First-principles data

crystal; symmetry; system; method; remark; frequency below which phonons contribute 50% of κL [THz]; phonon mean free path Λ corresponding to a normalized cumulative thermal conductivity of 50% [nm]
diamond cubic elemental silicon; Fd-3m; interstitial Ag atom (Ag_i), BTE-RTA, T = 300 K, q = +1, n_def = 1e20 cm⁻³, carrier-phonon scattering not included; r2SCAN + T-matrix and Boltzmann transport; this method missed its lab check on dopants that give free carriers; 3.0; 130
4H-SiC; P63mc; Zr on C's site, 4H polytype, quasi-cubic (k) C site, charge +1, 1 unpaired electron, Zr relaxed off the site, no free-carrier scattering, 1e20 defects/cm³, 300 K, relaxation-time approximation; PBEsol (partly with r2SCAN force constants) + T-matrix and Boltzmann transport; "the same calculation in r2SCAN missed its lab check on dopants that give free carriers; the defect's scattering is probably a little low; leaves out scattering by the defect's spin or reorientation; from a small supercell, whose images affect the defect strongly"; 2.0; 2100
3C-gallium(III) phosphide; -; Ga-site Mo (Mo_Ga), BTE-RTA, T = 300 K, q = -1, n_def = 1e20 cm⁻³, carrier-phonon scattering not included; HSE06 (partly with r2SCAN force constants) + T-matrix and Boltzmann transport; "the same calculation in r2SCAN missed its lab check on dopants that give free carriers; the defect's scattering is probably a little low; from a small supercell, whose images affect the defect strongly"; 1.9; 810
cubic diamond (carbon); -; substitutional Se impurity (Se_C), BTE-RTA, T = 300 K, q = +2, n_def = 1e20 cm⁻³, carrier-phonon scattering not included; r2SCAN + T-matrix and Boltzmann transport; this method missed its lab check on dopants that give free carriers; 8.9; 190
zinc-blende GaAs; F-43m; Mn on Ga's site, charge -1, 5 unpaired electrons, no free-carrier scattering, 1e20 defects/cm³, 300 K, relaxation-time approximation; r2SCAN + T-matrix and Boltzmann transport; "this method missed its lab check on dopants that give free carriers; the defect's scattering is probably a little low; leaves out scattering by the defect's spin or reorientation"; 1.6; 160
ZnInGaO4; R3m; vacancy on Zn's site, ordered model, charge -2, no free-carrier scattering, 1e20 defects/cm³, 300 K, relaxation-time approximation; HSE06 (partly with r2SCAN force constants) + T-matrix and Boltzmann transport; "the same calculation in r2SCAN missed its lab check on dopants that give free carriers; the defect's scattering is probably a little low; the real, disordered material conducts heat much less well; a lower structure may have been missed; this charge state may not be the stable one"; 1.4; 240
zinc-blende boron nitride; -; interstitial As atom (As_i), BTE-RTA, T = 300 K, q = -1, n_def = 1e20 cm⁻³, carrier-phonon scattering not included; HSE06 (partly with r2SCAN force constants) + T-matrix and Boltzmann transport; "the same calculation in r2SCAN missed its lab check on dopants that give free carriers; the defect's scattering is probably a little low; from a small supercell, whose images affect the defect strongly"; 5.2; 350
alpha-Al2O3; R-3c; Se on O's site, neutral, 1e20 defects/cm³, 300 K, relaxation-time approximation; r2SCAN + T-matrix and Boltzmann transport; this method missed its lab check; 3.9; 47
wurtzite aluminium nitride; -; N-site H (H_N), BTE-RTA, T = 300 K, q = +2, n_def = 1e20 cm⁻³, carrier-phonon scattering not included; r2SCAN + T-matrix and Boltzmann transport; "this method missed its lab check on dopants that give free carriers; the defect's scattering is probably a little low"; 3.1; 750
diamond-cubic germanium; Fd-3m; interstitial Ni atom (Ni_i), neutral defects, 1 × 10²⁰ cm⁻³, 300 K, RTA; PBEsol (partly with r2SCAN force constants) + T-matrix and Boltzmann transport; "the same calculation in r2SCAN missed its lab check; the host's gap nearly or wholly closes in this functional; rough, as an atom is too loosely held to be harmonic; sensitive to a small gap between the defect's levels"; 0.96; 870
zinc-blende boron monophosphide; -; interstitial As atom (As_i), BTE-RTA, T = 300 K, q = -1, n_def = 1e20 cm⁻³, carrier-phonon scattering not included; HSE06 (partly with r2SCAN force constants) + T-matrix and Boltzmann transport; "the same calculation in r2SCAN missed its lab check on dopants that give free carriers; from a small supercell, whose images affect the defect strongly"; 2.7; 730